{"formula": "Cu4 Pd1 Pt4", "sg": "I4/mmm", "xc": "r²SCAN", "bare Drude plasma energy [eV]": 5.54, "lowest principal unscreened plasma frequency [eV]": 5.29, "plasmonic quality factor −ε_1/ε_2 at 633 nm": 0.87, "solar absorptance α_s (opaque) [%]": 29, "visible light transmittance of a 10 nm film [%]": 26, "bandwidth of hyperbolic dispersion [eV]": 0.00}
{"formula": "B1 Pd4 Sn1", "sg": "Cmc2₁", "xc": "r²SCAN", "bare Drude plasma energy [eV]": 4.13, "lowest principal unscreened plasma frequency [eV]": 3.50, "lowest plasmon energy [eV]": 13.94, "plasmonic quality factor −ε_1/ε_2 at 633 nm": 0.36, "solar absorptance α_s (opaque) [%]": 40, "visible light transmittance of a 10 nm film [%]": 32}
{"formula": "O1 Pt1 Sc3", "sg": "Cmcm", "xc": "r²SCAN", "bare Drude plasma energy [eV]": 2.42, "lowest principal unscreened plasma frequency [eV]": 1.70, "lowest plasmon energy [eV]": 9.09, "plasmonic quality factor −ε_1/ε_2 at 633 nm": 0.16, "solar absorptance α_s (opaque) [%]": 48, "visible light transmittance of a 10 nm film [%]": 41}
{"formula": "Ga5Al2", "sg": "C2/c", "xc": "r²SCAN", "bare Drude plasma energy [eV]": 8.89, "lowest principal unscreened plasma frequency [eV]": 7.90, "lowest plasmon energy [eV]": 14.09, "plasmonic quality factor −ε_1/ε_2 at 633 nm": 1.1, "solar absorptance α_s (opaque) [%]": 14, "visible light transmittance of a 10 nm film [%]": 8}
{"formula": "In1 Ru2 Ti1", "sg": "P4/mmm", "xc": "r²SCAN", "bare Drude plasma energy [eV]": 4.30, "lowest principal unscreened plasma frequency [eV]": 2.71, "lowest plasmon energy [eV]": 14.25, "solar absorptance α_s (opaque) [%]": 46, "visible light transmittance of a 10 nm film [%]": 16, "bandwidth of hyperbolic dispersion [eV]": 0.28}
{"formula": "Hf2 Mg3 N6 Ta1", "sg": "C2/m", "xc": "r²SCAN", "bare Drude plasma energy [eV]": 3.45, "lowest principal unscreened plasma frequency [eV]": 2.51, "lowest plasmon energy [eV]": 1.54, "optical transparency window width ΔE above the plasmon [eV]": 1.48, "solar absorptance α_s (opaque) [%]": 67, "visible light transmittance of a 10 nm film [%]": 91}
{"formula": "Cu1 Sc2", "sg": "Cmcm", "xc": "r²SCAN", "bare Drude plasma energy [eV]": 3.38, "lowest principal unscreened plasma frequency [eV]": 2.65, "lowest plasmon energy [eV]": 13.13, "plasmonic quality factor −ε_1/ε_2 at 633 nm": 0.16, "solar absorptance α_s (opaque) [%]": 43, "visible light transmittance of a 10 nm film [%]": 34}
{"formula": "La1 Ru1 Si3", "sg": "I4mm", "xc": "r²SCAN", "bare Drude plasma energy [eV]": 4.28, "lowest principal unscreened plasma frequency [eV]": 3.84, "lowest plasmon energy [eV]": 15.73, "plasmonic quality factor −ε_1/ε_2 at 633 nm": 0.08, "solar absorptance α_s (opaque) [%]": 43, "visible light transmittance of a 10 nm film [%]": 22}
{"formula": "Ba2MgAu6Si", "sg": "R-3m", "xc": "r²SCAN", "bare Drude plasma energy [eV]": 3.82, "lowest principal unscreened plasma frequency [eV]": 1.99, "lowest plasmon energy [eV]": 8.94, "plasmonic quality factor −ε_1/ε_2 at 633 nm": 0.50, "solar absorptance α_s (opaque) [%]": 38, "visible light transmittance of a 10 nm film [%]": 37}
{"formula": "Bi1 Ca1 Ga1 In1", "sg": "Pmmm", "xc": "r2SCAN+rVV10", "bare Drude plasma energy [eV]": 6.62, "lowest principal unscreened plasma frequency [eV]": 6.32, "lowest plasmon energy [eV]": 11.98, "plasmonic quality factor −ε_1/ε_2 at 633 nm": 0.91, "solar absorptance α_s (opaque) [%]": 23, "visible light transmittance of a 10 nm film [%]": 22}
{"formula": "Bi4 Zr1", "sg": "I4̄2m", "xc": "r2SCAN+rVV10", "bare Drude plasma energy [eV]": 3.88, "lowest principal unscreened plasma frequency [eV]": 3.69, "lowest plasmon energy [eV]": 15.13, "plasmonic quality factor −ε_1/ε_2 at 633 nm": 0.10, "solar absorptance α_s (opaque) [%]": 38, "visible light transmittance of a 10 nm film [%]": 18}
{"formula": "ordered IrGa₀.₂Al₀.₈", "sg": "P4/mmm", "xc": "r²SCAN", "bare Drude plasma energy [eV]": 4.28, "lowest principal unscreened plasma frequency [eV]": 4.13, "lowest plasmon energy [eV]": 21.84, "solar absorptance α_s (opaque) [%]": 49, "visible light transmittance of a 10 nm film [%]": 33, "bandwidth of hyperbolic dispersion [eV]": 0.00}